glassy InGaZnO4, O atom (bonded to 3 Ga and 1 Zn; 2.75 Å from the defect) at an O vacancy (charge +2; the missing O was bonded to 1 In, 2 Ga and 1 Zn; nearest metals Ga at 2.3 Å, In at 2.4 Å, Ga at 2.5 Å, Ga at 2.8 Å and Zn at 2.9 Å) / HSE06 on r2SCAN geometries (remark: such values missed their lab check; a learned potential made the glass) / nuclear quadrupole coupling constant C_Q of ¹⁷O: -3.18 MHz